| Formula | Symmetry | Case | Theory | Remark | Ionisation energy [eV] |
|---|---|---|---|---|---|
| (11-20) B<sub>2</sub>PSb surface | R3m | film 3.5 angstroms in thickness | rev-vdW-DF2 | - | 5.54 |
| (1 0 0) CdMgSSe surface | Pmn2<sub>1</sub> | film 8.3 angstroms in thickness | hybrid DFT (HSE06) | - | 6.70 |
| (1 0 0) Ag<sub>2</sub>I<sub>4</sub>Te surface | I4/m | film 8.0 angstroms in thickness | DFT (r2SCAN) | - | 6.21 |
| In3NP2 | Cmc21 | (110) surface, 7.7 Å film | DFT-PBEsol | - | 5.37 |
| (0 1 0) BiCuS<sub>3</sub>Sr surface | P2<sub>1</sub>/m | film 7.9 angstroms in thickness | DFT (r2SCAN) | - | 4.48 |
| K2NaI3 | Immm | (100) surface, 9.5 Å film | SCAN+rVV10 | - | 5.71 |
| (11-20) HgNa<sub>4</sub>P<sub>2</sub> surface | R-3m | film 7.5 angstroms in thickness | HSE06@PBE | - | 3.94 |
| HfPTe | Immm | (100) surface, 10.8 Å film | DFT (r2SCAN) | - | 4.60 |
| (1 1 0) Bi<sub>3</sub>S<sub>6</sub>Sb surface | Cmc2<sub>1</sub> | film 8.5 angstroms in thickness | sX-LDA | - | 5.77 |
| (1 1 0) LiSe<sub>2</sub>Tl surface | I-42d | film 4.2 angstroms in thickness | DFT-PBEsol | - | 5.82 |
| BiRhBr6 | C2 | sheet, 1 layer | rVV10 | - | 6.49 |
| (0 1 0) CCs surface | Pnma | film 9.8 angstroms in thickness | DFT (r2SCAN) | doubtful: the cells may differ in a second way, such as a distortion that only some of them made, so their differences needn't come from the stated change | 2.89 |